Simulation summary

At the rev-vdW-DF2 level, the reaction AlFI* → AlI* + F* on Al-terminated NiAl(100) (remark: this method missed its lab check) shows an energy barrier for the surface reaction from the adsorbed initial state of 0.29 eV. At the rev-vdW-DF2 level, loss of a C atom from CHCCHCH(O)CCHC* to the Rh(100) surface, leaving CHCCH(O)CHCCH* + C* (remark: this method missed its lab check) shows an energy barrier for the surface reaction from the adsorbed initial state of 0.94 eV. At the r²SCAN+rVV10//rev-vdW-DF2 level, Ir(CH₂CHCH₂)(CO)₃* → Ir(CH₂CHCH₂)(CO)₂* + CO* on NH-precovered Ir(111) (5.6 NH/nm²) (A = 1.61 nm²) (remark: the same calculation in rev-vdW-DF2 missed its lab check on clean surfaces' barriers; a bond is so stretched that an adsorbate may be little more than its pieces; a ligand is bound by another atom than usual; the layer rearranges into a higher form than its reference, and a lower one may exist; an adsorbed state may be short-lived; the layer has a lower arrangement that the search missed; the search may have missed a lower arrangement of the layer) shows an energy barrier for the surface reaction from the adsorbed initial state of 0.03 eV. At the optB88-vdW//rev-vdW-DF2 level, the reaction CH3CH(CH3)OH* → CH3CH(CH3)O* + H* on Mo(110) precovered with 10.7 F per nm² (1.12 nm² cell) (remark: the same calculation in rev-vdW-DF2 missed its lab check on clean surfaces' barriers; the layer has a lower arrangement that the search missed; the barrier may be too high, as the path starts above the reactants' lowest state) shows an energy barrier for the surface reaction from the adsorbed initial state of 0.89 eV and a transition-state energy relative to that on the clean surface, both referenced to the gas phase of 0.05 eV. At the rev-vdW-DF2 level, ZrCl₂* → ZrCl* + Cl* on the Al-terminated D0₂₃ ZrAl₃(110) surface (remark: this method missed its lab check) shows an energy barrier for the surface reaction from the adsorbed initial state of 0.70 eV. At the r²SCAN+rVV10//rev-vdW-DF2 level, the step HCOOH* → COOH* + H* on p-cymene-precovered Ru(0001) (0.6 p-cymene/nm²) (1.59 nm² cell, cymene: p-cymene) (remark: the same calculation in rev-vdW-DF2 missed its lab check on clean surfaces' barriers) shows an energy barrier for the surface reaction from the adsorbed initial state of 0.12 eV and a reverse activation barrier from the separately adsorbed products of 1.09 eV. At the RPBE//rev-vdW-DF2 level, the reaction CH3CCC* → CH2CCC* + H* on Co/Si-terminated CoSi2(110) shows an energy barrier for the surface reaction from the adsorbed initial state of 0.79 eV. According to optB88-vdW//rev-vdW-DF2, the dissociation of adsorbed CH₃OH into adsorbed CH₃O and H on Si/Ti-terminated C54 TiSi₂(131) (a < b < c setting) (remark: the same calculation in rev-vdW-DF2 missed its lab check) has an energy barrier for the surface reaction from the adsorbed initial state of 0.47 eV and a saddle-point energy with respect to the gaseous reactant of -0.90 eV. According to r²SCAN+rVV10//rev-vdW-DF2, the reaction Ti(CH3)(NH2)Cp2* → Ti(NH2)Cp2* + CH3* on N/Ti-terminated TiN(100) (remark: the same calculation in rev-vdW-DF2 missed its lab check; only an estimate, as no saddle converged) has an energy barrier for the surface reaction from the adsorbed initial state of 0.30 eV. According to rev-vdW-DF2, the reaction CoCp(CO)2* → CoCp(CO)* + CO* on Co/Si-terminated CoSi(100) precovered with 6.4 Cl per nm² (A = 1.56 nm²) (remark: this method missed its lab check on clean surfaces' barriers; the surface itself rearranges; the layer rearranges into a higher form than its reference, and a lower one may exist; the barrier may be too high, as the path starts above the reactants' lowest state) has an energy barrier for the surface reaction from the adsorbed initial state of 0.98 eV. At the RPBE//rev-vdW-DF2 level, the reaction Ta(NH3)I5* → Ta(NH2)(HI)I4* on N-terminated ε-TaN(10-11) (remark: the path may rise further; only an estimate, as no saddle converged; further bonds break past the saddle; the top lies below the separated reactants or products) shows an energy barrier for the surface reaction from the adsorbed initial state of 0.81 eV. At the r²SCAN+rVV10//rev-vdW-DF2 level, the reaction AlH2(iPr-amd)* → AlH2* + iPr-amd* on Al-terminated Ni2Al3(10-11) (iPr-amd: N,N'-diisopropylacetamidinate) (remark: the same calculation in rev-vdW-DF2 missed its lab check) shows an energy barrier for the surface reaction from the adsorbed initial state of 1.03 eV and a saddle-point energy with respect to the gaseous reactant of -1.28 eV. According to RPBE//rev-vdW-DF2, the reaction Sc(cyclo[CCHCHCHCH])CpCl* → ScCpCl* + cyclo[CCHCHCHCH]* on Sc/Si-terminated ScSi(010) (axes c < a < b) (remark: the saddle has no imaginary mode on a rigid slab; DFT didn't follow the whole path) has an energy barrier for the surface reaction from the adsorbed initial state of 0.96 eV. According to RPBE//rev-vdW-DF2, adsorbed AlCl₃I → adsorbed AlCl₂I + adsorbed Cl on θ-CuAl₂(101) with Al/Cu termination has an energy barrier for the surface reaction from the adsorbed initial state of 0.00 eV. According to rev-vdW-DF2, the reaction Mo(C6H6)2* → Mo(cyclo[CCHCHCHCHCH])(C6H6)* + H* on Mo/N-terminated β-Mo2N(001) (remark: this method missed its lab check; an adsorbed state has a lower form, perhaps behind a barrier) has an energy barrier for the surface reaction from the adsorbed initial state of 0.28 eV. At the optB88-vdW//rev-vdW-DF2 level, the reaction SiCl* → Cl* + Si* on Si-terminated NiSi2(111) precovered with 15.6 Si per nm² (A = 1.15 nm²) (remark: the same calculation in rev-vdW-DF2 missed its lab check on clean surfaces' barriers; the surface itself rearranges; the barrier may be too high, as the path starts above the reactants' lowest state) shows an energy barrier for the surface reaction from the adsorbed initial state of 1.12 eV and a reverse activation barrier from the separately adsorbed products of 0.94 eV. At the optB88-vdW//rev-vdW-DF2 level, the reaction SiHCl3* → SiCl3* + H* on Ru/Si-terminated CsCl-type RuSi(110) precovered with 14.4 Si per nm² (0.97 nm² cell) (remark: the same calculation in rev-vdW-DF2 missed its lab check on clean surfaces' barriers) shows an energy barrier for the surface reaction from the adsorbed initial state of 0.79 eV and a saddle-point energy with respect to the gaseous reactant of 0.27 eV. According to rev-vdW-DF2, the reaction Si3H8* → SiH3SiH2* + SiH3* on Ni-terminated δ-Ni2Si(100) (axes b < a < c) precovered with 13.4 Si per nm² (A = 1.05 nm²) (remark: this method missed its lab check on clean surfaces' barriers; the surface itself rearranges) has an energy barrier for the surface reaction from the adsorbed initial state of 0.65 eV, a reverse activation barrier from the separately adsorbed products of 2.15 eV and a saddle-point energy with respect to the gaseous reactant of 0.03 eV. At the r²SCAN+rVV10//rev-vdW-DF2 level, the elementary step cyclo[CH(SiCl₃)CHCHCHCH]* → cyclo[CH(SiCl₂)CHCHCHCH]* + Cl* on ZrSi₂(021) with Si termination (lattice setting c < a < b) (remark: the same calculation in rev-vdW-DF2 missed its lab check; DFT didn't follow the whole path) shows an energy barrier for the surface reaction from the adsorbed initial state of 1.40 eV and a saddle-point energy with respect to the gaseous reactant of -0.28 eV. At the rev-vdW-DF2 level, the elementary step CH₂N* → HCN* + H* at the Si/Ti-terminated (0001) surface of Ti₅Si₃ (remark: this method missed its lab check; the program warned about an electronic state) shows an energy barrier for the surface reaction from the adsorbed initial state of 0.42 eV. At the RPBE//rev-vdW-DF2 level, the reaction Ru(C6H6)(chd)* → Ru(C6H6)* + chd* on Al-terminated RuAl(100) precovered with 16.1 H per nm² (1.61 nm² cell, chd: 1,3-cyclohexadiene) (remark: only an estimate, as no saddle converged) shows an energy barrier for the surface reaction from the adsorbed initial state of 3.63 eV and a saddle-point energy with respect to the gaseous reactant of 3.56 eV.